Simulation summary

According to DFT (r2SCAN), NbNi4P2(001) surface (space group P42/mnm) (7.0 Å thick) has a DOS near E_F (about ±0.2 eV) of 0.731 states/eV per atom.

At the hybrid DFT (HSE06) level, the (0001) surface of Mg3Au2Ag2 (space group R-3m) (13.4 Å film) (remark: doubtful) shows a DOS near E_F (about ±0.2 eV) of 0.237 states/eV per atom.

At the hybrid DFT (HSE06) level, MgZrPdAg(110) surface (space group F-43m) (4.6 Å thick) shows a DOS near E_F (about ±0.2 eV) of 0.764 states/eV per atom.

According to DFT (r2SCAN), Zr8Au(001) surface (space group I4/mmm) (6.3 Å thick) (remark: doubtful) has a DOS near E_F (about ±0.2 eV) of 1.269 states/eV per atom.

According to HSE12, YAuSi(10-10) surface (space group P-62m) (6.0 Å thick) has a DOS near E_F (about ±0.2 eV) of 0.332 states/eV per atom.

At the hybrid DFT (HSE06) level, TiAl12(001) surface (space group Im-3) (7.6 Å thick) shows a DOS near E_F (about ±0.2 eV) of 0.247 states/eV per atom.

According to r2SCAN+rVV10, YNi4Sb2(100) surface (space group P42/mnm) (3.7 Å thick) has a DOS near E_F (about ±0.2 eV) of 1.291 states/eV per atom.

At the r2SCAN+SOC level, La2Y3(11-20) surface (space group R-3m) (7.2 Å thick) shows a DOS near E_F (about ±0.2 eV) of 1.522 states/eV per atom.